DFT results

the aqueous conversion of [Bi(C5H7O2)(H2O)6]²⁺ (square antiprismatic, singlet, ligand bound by 2 carbonyl O) to [Bi(C5H7O2)(H2O)3]²⁺ (square pyramidal, singlet, ligand bound by 2 carbonyl O), balanced by liquid water; ligand, in any protonation state: acetylacetonate; LC-ωPBE-D3(BJ)/SMD//B3LYP-D4 with no outer waters (remark: not checked against measurements); standard-state Gibbs free energy change (25 °C): -11.0 kJ mol⁻¹
aqueous conversion of [Zr(C2H2O3)(OH)2(H2O)3] (distorted pentagonal bipyramidal, singlet, ligand bound by 1 alcohol O and 1 carboxyl O) to [Zr(C2H2O3)(OH)2(H2O)2] (octahedral, singlet, ligand bound by 1 alcohol O and 1 carboxyl O), balanced by liquid water; ligand, in any protonation state: glycolate; LC-ωPBE-D3(BJ)/SMD//B3LYP-D4 with no outer waters (remark: not checked against measurements); standard-state Gibbs free energy change (25 °C): -15.4 kJ mol⁻¹
the aqueous conversion of [ZrF(OH)3(H2O)2] (distorted octahedral, singlet) to [ZrF(OH)3(H2O)] (trigonal bipyramidal, singlet), balanced by liquid water; LC-ωPBE-D3(BJ)/SMD//B3LYP-D4 with no outer waters (remark: not checked against measurements); standard-state Gibbs free energy change (25 °C): 11.5 kJ mol⁻¹
aqueous conversion of [Si(C2O4)2(OH)(H2O)]⁻ (octahedral, singlet, ligand bound by 4 carboxyl O) to [Si(C2HO4)(C2O4)(OH)2]⁻ (trigonal bipyramidal, singlet, ligand bound by 3 carboxyl O, protonated at carboxyl O), balanced by liquid water; ligand, in any protonation state: oxalate; LC-ωPBE-D3(BJ)/SMD//B3LYP-D4 with no outer waters (remark: not checked against measurements); standard-state Gibbs free energy change (25 °C): 14.1 kJ mol⁻¹
aqueous conversion of [Zr(O2)(OH)3(H2O)]⁻ (roughly trigonal prismatic, singlet, ligand bound by 2 O) to [Zr(O2)(OH)3]⁻ (trigonal bipyramidal, singlet, ligand bound by 2 O), balanced by liquid water; ligand, in any protonation state: peroxide; PBE0-D3(BJ)/SMD//B3LYP-D4 with no outer waters (remark: not checked against measurements); standard-state Gibbs free energy change (25 °C): -1.4 kJ mol⁻¹
aqueous conversion of [Fe(HP2O7)(OH)(H2O)3]⁻ (octahedral, sextet, ligand bound by 2 phosphoryl O, protonated at phosphoryl O) to [Fe(H2P2O7)(OH)2(H2O)2]⁻ (octahedral, sextet, ligand bound by 2 phosphoryl O, protonated at phosphoryl O ×2), balanced by liquid water; ligand, in any protonation state: pyrophosphate; PBE0-D3(BJ)/SMD//B3LYP-D4 with no outer waters (remark: not checked against measurements); standard-state Gibbs free energy change (25 °C): 4.9 kJ mol⁻¹
aqueous conversion of [Co(NH3)2(H2O)4]²⁺ (octahedral, quartet) to [Co(NH3)2(H2O)2]²⁺ (tetrahedral, quartet), stoichiometry completed with H₂O(l); ωB97M-V/SMD//B3LYP-D4 with no outer waters (remark: not checked against measurements); standard-state Gibbs free energy change (25 °C): 20.9 kJ mol⁻¹
aqueous conversion of [Ni(C4H5NO4)(H2O)3] (octahedral, triplet, ligand bound by 1 amine N and 2 carboxyl O) to [Ni(C4H5NO4)(H2O)4] (octahedral, triplet, ligand bound by 1 amine N and 1 carboxyl O), balanced by liquid water; ligand, in any protonation state: L-aspartate; LC-ωPBE-D3(BJ)/SMD//B3LYP-D4 with no outer waters (remark: not checked against measurements); standard-state Gibbs free energy change (25 °C): 26.5 kJ mol⁻¹
the aqueous conversion of [NiCl3(H2O)3] (octahedral, doublet) to [NiCl3(H2O)2] (square pyramidal, doublet), balanced by liquid water; r2SCAN-D4/SMD//B3LYP-D4 with no outer waters (remark: not checked against measurements; spin-contaminated); standard-state Gibbs free energy change (25 °C): 21.9 kJ mol⁻¹
aqueous conversion of [Sr(NH3)(OH)(H2O)5]⁺ (pentagonal bipyramidal, singlet) to [Sr(NH3)(OH)(H2O)6]⁺ (dodecahedral, singlet), stoichiometry completed with H₂O(l); ωB97M-V/SMD//B3LYP-D4 with no outer waters (remark: not checked against measurements); standard-state Gibbs free energy change (25 °C): 2.7 kJ mol⁻¹
the aqueous conversion of [TiO(C2F3O2)(OH)(H2O)3] (distorted octahedral, singlet, ligand bound by 1 carboxyl O) to [Ti(C2F3O2)(OH)3(H2O)2] (octahedral, singlet, ligand bound by 1 carboxyl O), balanced by liquid water; ligand, in any protonation state: trifluoroacetate; PBE0-D3(BJ)/SMD//B3LYP-D4 with no outer waters (remark: not checked against measurements); standard-state Gibbs free energy change (25 °C): -13.2 kJ mol⁻¹
aqueous conversion of [WO3F(OH)]²⁻ (distorted trigonal bipyramidal, singlet) to [WO2F(OH)3]²⁻ (octahedral, singlet), stoichiometry completed with H₂O(l); ωB97M-V/SMD//B3LYP-D4 with no outer waters (remark: not checked against measurements); standard-state Gibbs free energy change (25 °C): 13.7 kJ mol⁻¹
aqueous conversion of [In(NH3)(OH)(H2O)4]²⁺ (octahedral, singlet) to [In(NH3)(OH)(H2O)3]²⁺ (trigonal bipyramidal, singlet), stoichiometry completed with H₂O(l); ωB97M-V/SMD//B3LYP-D4 with no outer waters (remark: not checked against measurements); standard-state Gibbs free energy change (25 °C): 22.5 kJ mol⁻¹
aqueous conversion of [Ca(C6H4O2)(H2O)6] (capped octahedral, singlet, ligand bound by 1 phenolic O) to [Ca(C6H4O2)(H2O)7] (square antiprismatic, singlet, ligand bound by 1 phenolic O), balanced by liquid water; ligand, in any protonation state: catecholate; PBE0-D3(BJ)/SMD//B3LYP-D4 with no outer waters (remark: not checked against measurements); standard-state Gibbs free energy change (25 °C): 7.0 kJ mol⁻¹
aqueous conversion of [MoO2(C3H5O3)(OH)(H2O)] (distorted octahedral, singlet, ligand bound by 1 alcohol O and 1 carboxyl O, protonated at carboxyl O) to [MoO(C3H4O3)(OH)2(H2O)] (octahedral, singlet, ligand bound by 1 alcohol O and 1 carboxyl O), balanced by liquid water; ligand, in any protonation state: L-lactate; LC-ωPBE-D3(BJ)/SMD//B3LYP-D4 with no outer waters (remark: not checked against measurements); standard-state Gibbs free energy change (25 °C): 12.0 kJ mol⁻¹
aqueous conversion of [HfF3(OH)(H2O)2] (octahedral, singlet) to [HfF3(OH)(H2O)4] (dodecahedral, singlet), stoichiometry completed with H₂O(l); ωB97M-V/SMD//B3LYP-D4 with 12 explicit outer waters and a learned potential's vibrations (remark: not checked against measurements; unsure by about 10 kJ/mol); standard-state Gibbs free energy change (25 °C): 17.0 kJ mol⁻¹
the aqueous conversion of [ZrF(OH)4(H2O)]⁻ (distorted octahedral, singlet) to [ZrF(OH)4]⁻ (trigonal bipyramidal, singlet), balanced by liquid water; ωB97M-V/SMD//B3LYP-D4 with no outer waters (remark: not checked against measurements); standard-state Gibbs free energy change (25 °C): 8.4 kJ mol⁻¹
aqueous conversion of [Sn(HO2)(OH)4(H2O)]⁻ (octahedral, singlet, ligand bound by 1 O, protonated at O) to [Sn(HO2)(OH)4]⁻ (trigonal bipyramidal, singlet, ligand bound by 1 O, protonated at O), balanced by liquid water; ligand, in any protonation state: peroxide; LC-ωPBE-D3(BJ)/SMD//B3LYP-D4 with no outer waters (remark: not checked against measurements); standard-state Gibbs free energy change (25 °C): -7.0 kJ mol⁻¹
aqueous conversion of [Y(C2H4NO2)(H2O)6]²⁺ (dodecahedral, singlet, ligand bound by 1 amine N and 1 carboxyl O) to [Y(C2H5NO2)(OH)(H2O)7]²⁺ (capped square antiprismatic, singlet, ligand bound by 1 carboxyl O, protonated at amine N), balanced by liquid water; ligand, in any protonation state: glycinate; r2SCAN-D4/SMD//B3LYP-D4 with no outer waters (remark: not checked against measurements); standard-state Gibbs free energy change (25 °C): 17.0 kJ mol⁻¹
the aqueous conversion of [ReO3Cl(H2O)2] (distorted octahedral, singlet) to [ReO3Cl(H2O)] (trigonal bipyramidal, singlet), balanced by liquid water; PBE0-D3(BJ)/SMD//B3LYP-D4 with no outer waters (remark: not checked against measurements); standard-state Gibbs free energy change (25 °C): -0.6 kJ mol⁻¹
aqueous conversion of [Y(H2O)8]³⁺ (square antiprismatic, singlet) to [Y(H2O)9]³⁺ (tricapped trigonal prismatic, singlet), stoichiometry completed with H₂O(l); r2SCAN-D4/SMD//B3LYP-D4 with no outer waters (remark: not checked against measurements); standard-state Gibbs free energy change (25 °C): 11.7 kJ mol⁻¹
aqueous conversion of [In(C2O4)2(H2O)2]⁻ (distorted octahedral, singlet, ligand bound by 4 carboxyl O) to [In(C2O4)2(H2O)3]⁻ (pentagonal bipyramidal, singlet, ligand bound by 4 carboxyl O), balanced by liquid water; ligand, in any protonation state: oxalate; LC-ωPBE-D3(BJ)/SMD//B3LYP-D4 with no outer waters (remark: not checked against measurements); standard-state Gibbs free energy change (25 °C): 19.6 kJ mol⁻¹
aqueous conversion of [Bi(H2O)8]³⁺ (square antiprismatic, singlet) to [Bi(H2O)7]³⁺ (capped trigonal prismatic, singlet), stoichiometry completed with H₂O(l); ωB97M-V/SMD//B3LYP-D4 with no outer waters (remark: not checked against measurements); standard-state Gibbs free energy change (25 °C): 16.7 kJ mol⁻¹
aqueous conversion of [Cu(C3H4N2)2]⁺ (linear, singlet, ligand bound by 2 ring N, protonated at ring N ×2) to [Cu(C3H4N2)2(H2O)]⁺ (trigonal planar, singlet, ligand bound by 2 ring N, protonated at ring N ×2), balanced by liquid water; ligand, in any protonation state: pyrazole; ωB97M-V/SMD//B3LYP-D4 with 12 explicit outer waters and a learned potential's vibrations (remark: not checked against measurements; unsure by about 10 kJ/mol); standard-state Gibbs free energy change (25 °C): 7.0 kJ mol⁻¹
aqueous conversion of [WO2F2(OH)2]²⁻ (distorted octahedral, singlet) to [WO3F2]²⁻ (trigonal bipyramidal, singlet), stoichiometry completed with H₂O(l); LC-ωPBE-D3(BJ)/SMD//B3LYP-D4 with no outer waters (remark: not checked against measurements); standard-state Gibbs free energy change (25 °C): 9.1 kJ mol⁻¹
aqueous conversion of [Ce(SO4)2(OH)(H2O)3]⁻ (distorted dodecahedral, singlet, ligand bound by 4 sulfuryl O) to [Ce(SO4)2(OH)(H2O)3]⁻ (pentagonal bipyramidal, singlet, ligand bound by 3 sulfuryl O), ligand, in any protonation state: sulfate; LC-ωPBE-D3(BJ)/SMD//B3LYP-D4 with no outer waters (remark: not checked against measurements); standard-state Gibbs free energy change (25 °C): 7.2 kJ mol⁻¹
aqueous conversion of [Au(C2O4)(H2O)]⁻ (linear, singlet, ligand bound by 1 carboxyl O) to [Au(C2HO4)(OH)]⁻ (linear, singlet, ligand bound by 1 carboxyl O, protonated at carboxyl O), balanced by liquid water; ligand, in any protonation state: oxalate; ωB97M-V/SMD//B3LYP-D4 with no outer waters (remark: not checked against measurements); standard-state Gibbs free energy change (25 °C): 5.4 kJ mol⁻¹
aqueous conversion of [NbO(O2)(OH)(H2O)3] (pentagonal bipyramidal, singlet, ligand bound by 2 O) to [Nb(O2)(OH)3(H2O)2] (pentagonal bipyramidal, singlet, ligand bound by 2 O), balanced by liquid water; ligand, in any protonation state: peroxide; ωB97M-V/SMD//B3LYP-D4 with 12 explicit outer waters and a learned potential's vibrations (remark: not checked against measurements; unsure by about 10 kJ/mol); standard-state Gibbs free energy change (25 °C): 8.0 kJ mol⁻¹
aqueous conversion of [Ti(C10H12N2O8)(H2O)] (distorted pentagonal bipyramidal, singlet, ligand bound by 2 amine N and 4 carboxyl O) to [Ti(C10H12N2O8)(H2O)2] (dodecahedral, singlet, ligand bound by 2 amine N and 4 carboxyl O), balanced by liquid water; ligand, in any protonation state: ethylenediaminetetraacetate; PBE0-D3(BJ)/SMD//B3LYP-D4 with no outer waters (remark: not checked against measurements); standard-state Gibbs free energy change (25 °C): 27.9 kJ mol⁻¹
aqueous conversion of [Cd(C3H3N2)(H2O)5]⁺ (octahedral, singlet, ligand bound by 1 ring N) to [Cd(C3H3N2)(H2O)4]⁺ (trigonal bipyramidal, singlet, ligand bound by 1 ring N), balanced by liquid water; ligand, in any protonation state: pyrazole; r2SCAN-D4/SMD//B3LYP-D4 with no outer waters (remark: not checked against measurements); standard-state Gibbs free energy change (25 °C): 8.1 kJ mol⁻¹
the aqueous conversion of [Hf(HO2)2(OH)2(H2O)2] (distorted pentagonal bipyramidal, singlet, ligand bound by 2 O and 1 OH, protonated at O and coordinated O) to [Hf(HO2)2(OH)2(H2O)] (pentagonal bipyramidal, singlet, ligand bound by 2 O and 2 OH, protonated at coordinated O ×2), balanced by liquid water; ligand, in any protonation state: peroxide; LC-ωPBE-D3(BJ)/SMD//B3LYP-D4 with no outer waters (remark: not checked against measurements); standard-state Gibbs free energy change (25 °C): -7.3 kJ mol⁻¹
aqueous conversion of [ZnCl(H2O)5]⁺ (octahedral, singlet) to [ZnCl(H2O)3]⁺ (tetrahedral, singlet), stoichiometry completed with H₂O(l); PBE0-D3(BJ)/SMD//B3LYP-D4 with no outer waters (remark: not checked against measurements); standard-state Gibbs free energy change (25 °C): -1.0 kJ mol⁻¹